First-principles data

compound, symmetry, system, theory, remark, result
InB₂P₂Sb, P3m1, -, DFT (r2SCAN), -, formation energy 0.17 eV/atom
Ta3W2Ru, P4/mmm, -, HSEsol, -, density of states within about 0.2 eV of the Fermi level 0.357 states/eV per atom
Sc₂ZnSiO₆, R3, -, hybrid DFT (HSE06), -, computed smallest direct gap 5.825 eV; hole mass (harmonic mean over directions) 1.370 m_e
Mg₂AlBiO₆, R3, -, hybrid DFT (HSE06), -, computed smallest direct gap 3.310 eV
Sc₄CS₃, Cmmm, -, PET-MAD-S 1.6 (machine-learned potential), without LO-TO splitting, highest zone-center phonon frequency 465 cm-1
Ti2IrSi5, C222, -, DFT-PBEsol, -, density of states within about 0.2 eV of the Fermi level 0.476 states/eV per atom; shear modulus (Hill average) 81.81 GPa; Young's modulus (Hill average) 211.6 GPa; Poisson's ratio (Hill average) 0.293; longitudinal speed of sound in a polycrystal 6.516 km/s; transverse speed of sound in a polycrystal 3.523 km/s
ScRhNiIn, F-43m, -, DFT-PBEsol, -, lowest optical phonon at the zone centre (negative if imaginary) 135.0 cm⁻¹
černýite (Cu₂CdSnS₄), -, -, revPBE0, -, volume 21.9 Å³/atom
InGa₅AlP₇, R3m, constrained to the InGa₅AlAs₇ lattice, DFT (r2SCAN), without LO-TO splitting, highest zone-center phonon frequency 404 cm-1
ordered Si₀.₅Ge₀.₅, Amm2, -, Tersoff (force field), -, lowest optical phonon at the zone centre (negative if imaginary) 125.1 cm⁻¹
Cu₂MnTiS₂Se₂, Fmm2, -, LDA+U, not the ground state, hole mass (harmonic mean over directions) 1.034 m_e; largest spin moment on one atom 4.475 μB
TiIn₆, Fm-3m, constrained to the ZrIn₆ lattice, rMS-RPBEl, doubtful, largest spin moment on one atom 0.329 μB
HgMg₃S₂Te₂, P3m1, -, DFT (LDA), -, volume 27.2 Å³/atom
AgBS₂, C2/c, under biaxial strain of -2% in the (001) plane, r2SCAN+D3(BJ), doubtful: it relaxed to a cell whose proportions differ from the given one's by over 8%, computed band gap 1.73 eV
CaMgPb, Pnma, -, DFT-PBEsol, -, volume 27.2 Å³/atom
ordered Mg₀.₇₅Hg₀.₂₅S, P-43m, under biaxial strain of +1% in the (110) plane, DFT (r2SCAN), -, "energy relative to the unstrained cell 1.394 meV/atom; mean in-plane stress, positive in tension 0.953 GPa"